First-principles data

[PBEsol] Si: silicon with 1 Ge and 1 Sb added, and 3 Si removed, in charge state −1, structure 3b1fed: energy from the start = -0.79 eV